DFT results

## bare Ru(0001), one impact of a neutral 25 eV Ar atom, incident along the normal, aimed at a point 0.1 Å from the highest Ru atom, on a line that passes 0.10 Å from Ru at the top and 1.48 Å from Ru 2.0 Å below the top, slab at 0 K
r2SCAN molecular dynamics results
remark: not checked against measurements; one trajectory, not a mean
kinetic energy Ek of Ar after scattering from the surface: 7.12 eV
E_out/Ein for reflected Ar: 28.5 %
angle of reflection θr of Ar relative to the normal: 10 degrees
θ_scat of reflected Ar (measured from the incident direction): 170 degrees

## amorphous SiO₂ with a free OH surface concentration of 1.4 × 10¹⁴ cm⁻², one impact of a neutral 15 eV Ar atom, incident along the normal, aimed at a point 0.1 Å from the middle of the widest gap between the top atoms, on a line that passes 0.78 Å from O 3.4 Å below the top and 1.48 Å from Si 3.7 Å below the top, slab at 0 K
PBEsol molecular dynamics results
remark: not checked against measurements; one trajectory, not a mean; a learned potential made the glass
kinetic energy Ek of Ar after scattering from the surface: 1.70 eV
E_out/Ein for reflected Ar: 11.3 %

## bare (110) face of W, one impact of a neutral 35 eV Ar atom, incident along the normal, on a line that passes 0.87 Å from W at the top and 0.84 Å from W 2.1 Å below the top, slab at 0 K
r2SCAN molecular dynamics results
remark: not checked against measurements; one trajectory, not a mean
kinetic energy Ek of Ar after scattering from the surface: 20.56 eV
E_out/Ein for reflected Ar: 58.7 %
angle of reflection θr of Ar relative to the normal: 35 degrees
θ_scat of reflected Ar (measured from the incident direction): 145 degrees

## rearranged form of amorphous Si3N4 with NH2 and NH, one impact of a neutral 15 eV Ar atom, incident along the normal, aimed at a point 0.1 Å from the middle of the widest gap between the top atoms, on a line that passes 1.87 Å from H 2.1 Å below the top and 0.54 Å from N 3.1 Å below the top, slab at 0 K
RPBE molecular dynamics results
remark: not checked against measurements; one trajectory, not a mean; a learned potential made the glass
kinetic energy Ek of Ar after scattering from the surface: 2.50 eV
E_out/Ein for reflected Ar: 16.7 %

## Si(100)-(2×1):Cl with one Cl per dimer Si atom, one impact of a neutral 50 eV Ar atom, incident along the normal, on a line that passes 0.51 Å from Cl 1.9 Å above the top and 0.27 Å from Si at the top, slab at 0 K
r2SCAN molecular dynamics results
remark: not checked against measurements; one trajectory, not a mean
kinetic energy Ek of Ar after scattering from the surface: 2.02 eV
E_out/Ein for reflected Ar: 4.0 %
angle of reflection θr of Ar relative to the normal: 32 degrees
θ_scat of reflected Ar (measured from the incident direction): 148 degrees

## fluorinated monoclinic HfO₂(-111) surface with 18.3 F atoms per nm², one impact of a neutral 15 eV Ar atom, incident along the normal, aimed at a point 0.1 Å from the highest Hf atom, on a line that passes 0.54 Å from F 1.8 Å above the top and 0.10 Å from Hf at the top, slab at 0 K
r2SCAN molecular dynamics results
remark: not checked against measurements; the total energy wasn't well conserved; one trajectory, not a mean
kinetic energy Ek of Ar after scattering from the surface: 2.03 eV
E_out/Ein for reflected Ar: 13.5 %

## bare (110) face of Mo, one impact of a neutral 15 eV Ar atom, impact along the surface normal, target point offset 0.1 Å from the highest Mo, lateral distances 0.10 Å to top Mo and 1.47 Å to subsurface Mo (2.1 Å deep), substrate temperature 0 K
r2SCAN molecular dynamics results
remark: not checked against measurements; one trajectory, not a mean
kinetic energy Ek of Ar after scattering from the surface: 4.43 eV
E_out/Ein for reflected Ar: 29.6 %
angle of reflection θr of Ar relative to the normal: 8 degrees
θ_scat of reflected Ar (measured from the incident direction): 172 degrees